When a neutral Ge vacancy (next to 1 C) in Ge3C [P63mc] (32-atom cell) is calculated with GFN1-xTB (tight binding), the density of states N(E) averaged over approximately E$_{F}$ ± 0.4 eV is 0.160 states/eV per atom.
We ran DFT-HSE06 on a (100)-oriented BeLiAs surface [P4/nmm] (thickness t = 3.7 Å) and found that its conduction band minimum below the vacuum level is 2.2 eV.
When neutral Cd$_{\mathrm{Cr}}$ in cadmium chromium selenide spinel (28-site supercell) is calculated with DFT-HSE06, the calculated max. energy gap near E$_{F}$ is 0.749 eV, the calculated energy gap between occupied and unoccupied states is 0.000 eV, the total spin moment per cell is 20 Bohr magnetons and the maximum site-projected spin moment is 3.181 Bohr magnetons. As measured, undoped CdCr2Se4 (spinel, Fd-3m) has a band gap of 1.3 eV (298 K, approximate).
We ran DFT-PBE on a (11$\bar{2}$0)-oriented HgSiN$_{2}$ surface [P3m1] (thickness t = 6.3 Å) (remark: doubtful: the cells may differ in a second way, such as a distortion that only some of them made, so their differences needn't come from the stated change) and found that its VBM depth below vacuum is 5.5 eV.
We ran DFT (LDA) on neutral Va$_{\mathrm{Si}}$ (site 8 of 9) in Si$_{9}$C [R3m] (40-site supercell) and found that its density of states N(E) averaged over approximately E$_{F}$ ± 0.4 eV is 0.167 states/eV per atom.
When gallium antimonide is calculated with DFT-PBEsol, the cell parameter a is 6.113 angstrom, the crystal density is 5.568 g cm⁻³, the mean nearest-neighbor separation is 2.647 angstrom and the mean bond length at the Sb site for 4-fold coordination is 2.647 angstrom. Experimentally, it has a = 6.095 Å (zincblende) and a density of 5.6 g/cm³.
When Al$_{4}$Ga$_{2}$AsP$_{2}$Sb$_{3}$ [Pm] is calculated with DFT-PBEsol, the Vickers hardness predicted by an empirical model is 5.388 GPa, the longitudinal sound speed in the polycrystalline material is 5.166 km/s, the transverse elastic wave velocity in the polycrystal is 2.923 km/s and the Debye temperature from elastic constants is 331.7 K.
We ran MACE-MPA-0 (machine-learned potential) on Bi$_{2}$SbGaTe$_{6}$ [Cm] (remark: doubtful: it includes the strain energy of another functional's geometry) and found that its heat of formation is -0.2 eV atom⁻¹.
When Ga2Al2Se3S3 [Cm] is calculated with PBE0, the calculated E$_{gap}$ is 2.4 eV.
We ran SCAN on HfZrS3Te [P3m1] and found that its density of states N(E) averaged over approximately E$_{F}$ ± 0.4 eV is 0.180 states/eV per atom.
When Ni$_{3}$FeB$_{4}$ [Amm2] is calculated with SevenNet-l3i5 (machine-learned potential) (remark: doubtful: it relaxed to a cell whose proportions differ from the given one's by over 8%), the incompressibility is 258 GPa.
When ordered Cd$_{0.25}$Mg$_{0.5}$Hg$_{0.25}$S$_{0.25}$Te$_{0.75}$ [Pmm2] is calculated with DFT-PBE, the directional harmonic mean hole mass ⟨1/m$_{h}$*⟩⁻¹ is 0.241 m0, the modulus of rigidity (Hill average) is 13.62 GPa, the VRH Young's modulus is 36.34 GPa, the maximum zone-centre vibrational frequency of the computational cell is 327.0 1/cm, the mixing energy relative to CdHg$_{3}$STe$_{3}$ and CdMg$_{3}$STe$_{3}$ in the Pmm2 structure is 19.69 meV atom⁻¹ and the isotropic Poisson ratio (VRH) is 0.335.
When a (11$\bar{2}$0)-oriented Li$_{2}$SbNbO$_{6}$ surface [R$\bar{3}$] (thickness t = 10.4 Å) is calculated with rSCAN, the VBM depth below vacuum is 7.6 eV.
We ran DFT-PBE on the (001) surface of Ru2Ni2Cu [C2/m] (10.8 Å film) and found that its density of states N(E) averaged over approximately E$_{F}$ ± 0.2 eV is 1.484 states/eV per atom.
We ran PBE+D3(BJ) on Tl$_{2}$PbGeTe$_{2}$ [R3m] and found that its density of states N(E) averaged over approximately E$_{F}$ ± 0.2 eV is 0.161 states/eV per atom.
We ran PW91 on a (010)-oriented PdTiSi$_{2}$ surface [P2$_{1}$/m] (thickness t = 5.3 Å) (remark: doubtful: it includes the strain energy of another functional's geometry) and found that its γ$_{surf}$ is 1.4 J/m^2.
When a (100)-oriented VTaO$_{5}$ surface [Pmn2$_{1}$] (thickness t = 5.6 Å) is calculated with DFT-PBE, the conduction band minimum below the vacuum level is 4.8 eV.
We ran DFT-PBEsol on silver indium telluride [R3m] and found that its heat of formation is 0.0 eV atom⁻¹. In experiments on AgInTe2 (I-42d), the formation enthalpy is -123 kJ/mol, or -0.3187 eV/atom.
We ran r2SCAN+D3(BJ)-ATM on rock-salt lithium chloride and found that its calculated max. energy gap near E$_{F}$ is 7.433 eV and its calculated energy gap between occupied and unoccupied states is 7.433 eV. When LiCl (Fm-3m) is measured, the band gap is 9.4 eV (NaCl structure).
When a (001)-oriented scheelite-type silver perrhenate surface (thickness t = 11.3 Å) is calculated with DFT-r2SCAN, the mean nearest-neighbor separation is 1.876 angstrom, the slab thickness between the outermost nuclei is 10.74 angstrom and the shortest interatomic distance d$_{min}$ is 1.734 angstrom.
We ran PBEsol+U on ordered Hf$_{0.25}$Zr$_{0.25}$Ti$_{0.5}$O$_{2}$ [C222] and found that its mixing energy relative to HfTiO$_{4}$ and ZrTiO$_{4}$ in the I$\bar{4}$m2 structure is 0.640 meV atom⁻¹.
We ran DFT-r2SCAN on a (100)-oriented titanium monosilicide surface [Cmmm] (thickness t = 5.4 Å) and found that its density of states N(E) averaged over approximately E$_{F}$ ± 0.2 eV is 0.821 states/eV per atom.
We ran PBEsol+D3 on ordered Sn$_{2}$Si$_{0.5}$Ge$_{0.5}$N$_{4}$ [Pm] (remark: doubtful: it includes the strain energy of another functional's geometry) and found that its heat of formation is -0.1 eV atom⁻¹.
We ran DFT-PBEsol on a neutral Co-on-Ni antisite in FeCo2NiB2 [Cm] (36-atom cell) and found that its density of states N(E) averaged over approximately E$_{F}$ ± 0.4 eV is 1.009 states/eV per atom, its spin polarization around the Fermi energy is -42.37 %, its total spin moment per cell is 23.25 Bohr magnetons and its maximum site-projected spin moment is 1.856 Bohr magnetons.
We ran DFT-HSE06 on a (11$\bar{2}$0)-oriented Al$_{2}$NP surface [P3m1] (thickness t = 8.7 Å) and found that its conduction band minimum below the vacuum level is 3.6 eV.
When neutral Cr$_{\mathrm{Hf}}$ (next to 3 C and 3 N) in Hf$_{2}$CrCN$_{2}$ [P3m1] (relative to the pure elements, supercell of 24 atoms) is calculated with DFT-PBEsol (remark: doubtful), the formation energy E$_{f}$ is 3.2 eV.
When a (001)-oriented stannous fluoride surface [P4$_{1}$2$_{1}$2] (thickness t = 10.6 Å) is calculated with DFT (LDA), the VBM depth below vacuum is 5.4 eV.
We ran DFT-r2SCAN on VNbTa$_{2}$Ti$_{2}$C$_{6}$ [Amm2] and found that its mean bond length at the V site for 6-fold coordination is 2.185 angstrom.
When TaW2ZrSe6S2 [Pm] is calculated with DFT (LDA), the calculated E$_{gap}$ is 0.0 eV.
When Mn6TeSe5 [R32] is calculated with DFT-PBE, the maximum site-projected spin moment is 3.925 Bohr magnetons.
We ran SevenNet-l3i5+D3(BJ) (machine-learned potential) on a two-dimensional (2D) nanosheet of Sn$_{3}$MgO$_{4}$ [Pmm2] (1-layer) and found that its heat of formation is -1.5 eV atom⁻¹.
When Heusler InCu$_{2}$Sc is calculated with DFT-PBE, the density of states N(E) averaged over approximately E$_{F}$ ± 0.2 eV is 0.358 states/eV per atom and the average band velocity magnitude at E$_{F}$ is 5.997 10⁵ m/s.